[DFT-r2SCAN] strontium yttrium sulfide SrY2S4 (#62): per-axis rms displacement of Sr atoms from equilibrium at 0 K = 0.045 Å, per-axis rms displacement of Y atoms from equilibrium at 0 K = 0.040 Å, per-axis rms displacement of S atoms from equilibrium at 0 K = 0.052 Å
[DFT-r2SCAN] Y4N2S3 (#12): per-axis rms displacement of Y atoms from equilibrium at 0 K = 0.037 Å, per-axis rms displacement of N atoms from equilibrium at 0 K = 0.055 Å, per-axis rms displacement of S atoms from equilibrium at 0 K = 0.051 Å
[DFT-r2SCAN] strontium sulfide SrS2 (#140): per-axis rms displacement of Sr atoms from equilibrium at 0 K = 0.043 Å, per-axis rms displacement of S atoms from equilibrium at 0 K = 0.055 Å
[DFT-r2SCAN] matlockite-type CaClF: per-axis rms displacement of Ca atoms from equilibrium at 0 K = 0.051 Å, per-axis rms displacement of Cl atoms from equilibrium at 0 K = 0.057 Å, per-axis rms displacement of F atoms from equilibrium at 0 K = 0.060 Å
[DFT-r2SCAN] half-Heusler TiPdSn (F-43m): per-axis rms displacement of Ti atoms from equilibrium at 0 K = 0.043 Å, per-axis rms displacement of Pd atoms from equilibrium at 0 K = 0.035 Å, per-axis rms displacement of Sn atoms from equilibrium at 0 K = 0.034 Å
[DFT-r2SCAN] nickel telluride Ni3Te2 (#11): per-axis rms displacement of Ni atoms from equilibrium at 0 K = 0.047 Å, per-axis rms displacement of Te atoms from equilibrium at 0 K = 0.036 Å
[DFT-r2SCAN] tantalum molybdenum carbide Ta2Mo2C3 (#12): per-axis rms displacement of Ta atoms from equilibrium at 0 K = 0.027 Å, per-axis rms displacement of Mo atoms from equilibrium at 0 K = 0.032 Å, per-axis rms displacement of C atoms from equilibrium at 0 K = 0.049 Å
[DFT-r2SCAN] Gd-V-Sn compound GdV6Sn6 (#191): per-axis rms displacement of Gd atoms from equilibrium at 0 K = 0.034 Å, per-axis rms displacement of V atoms from equilibrium at 0 K = 0.042 Å, per-axis rms displacement of Sn atoms from equilibrium at 0 K = 0.035 Å
[DFT-r2SCAN] molybdenum sulfide Mo3S4 (#148): per-axis rms displacement of Mo atoms from equilibrium at 0 K = 0.035 Å, per-axis rms displacement of S atoms from equilibrium at 0 K = 0.048 Å
[DFT-r2SCAN] Sr3MgSi2O8 (#15): per-axis rms displacement of Sr atoms from equilibrium at 0 K = 0.042 Å, per-axis rms displacement of Mg atoms from equilibrium at 0 K = 0.049 Å, per-axis rms displacement of Si atoms from equilibrium at 0 K = 0.040 Å, per-axis rms displacement of O atoms from equilibrium at 0 K = 0.060 Å
[r2SCAN+rVV10] Ca3As4 (Fdd2): per-axis rms displacement of Ca atoms from equilibrium at 0 K = 0.053 Å, per-axis rms displacement of As atoms from equilibrium at 0 K = 0.045 Å
[DFT-r2SCAN] Gd2Zn(SO4)2(TeO3)2 (#2): per-axis rms displacement of Gd atoms from equilibrium at 0 K = 0.033 Å, per-axis rms displacement of Zn atoms from equilibrium at 0 K = 0.043 Å, per-axis rms displacement of Te atoms from equilibrium at 0 K = 0.035 Å, per-axis rms displacement of S atoms from equilibrium at 0 K = 0.042 Å, per-axis rms displacement of O atoms from equilibrium at 0 K = 0.062 Å
[DFT-r2SCAN] Ca4GeSi (#166): per-axis rms displacement of Ca atoms from equilibrium at 0 K = 0.055 Å, per-axis rms displacement of Ge atoms from equilibrium at 0 K = 0.045 Å, per-axis rms displacement of Si atoms from equilibrium at 0 K = 0.056 Å
[DFT-r2SCAN] antifluorite Li2Te: per-axis rms displacement of Li atoms from equilibrium at 0 K = 0.097 Å, per-axis rms displacement of Te atoms from equilibrium at 0 K = 0.042 Å
[DFT-r2SCAN] Er2(C2O4)(HPO3)2·4H2O (#2): per-axis rms displacement of Er atoms from equilibrium at 0 K = 0.032 Å, per-axis rms displacement of H atoms from equilibrium at 0 K = 0.145 Å, per-axis rms displacement of C atoms from equilibrium at 0 K = 0.056 Å, per-axis rms displacement of P atoms from equilibrium at 0 K = 0.044 Å, per-axis rms displacement of O atoms from equilibrium at 0 K = 0.069 Å
[r2SCAN+U] calcium cobalt titanium oxide Ca2CoTiO6 (#14): per-axis rms displacement of Ca atoms from equilibrium at 0 K = 0.048 Å, per-axis rms displacement of Co atoms from equilibrium at 0 K = 0.032 Å, per-axis rms displacement of Ti atoms from equilibrium at 0 K = 0.039 Å, per-axis rms displacement of O atoms from equilibrium at 0 K = 0.056 Å